DFT results

r2SCAN+rVV10 gives an isolated Fe adatom at a close-packed step edge of Ir(100) (remark: this method missed its lab check on metal adatoms) an E_ads at the step foot (vs. free atom, negative = bound) of -5.773 eV.